[hybrid DFT (HSE06)] alpha-GeTe [R3m], Si on Ge's site (remark: this method missed its lab check): only stable charge = 0.00 e
[ωB97M-V//r2SCAN+rVV10] HBr adsorbed on α-quartz SiO2(0001) with 9.7 geminal silanols per nm², coverage 0.70 per nm², intact (remark: the same calculation in r2SCAN+rVV10 missed its lab check): adsorption energy (negative if bound) = -0.26 eV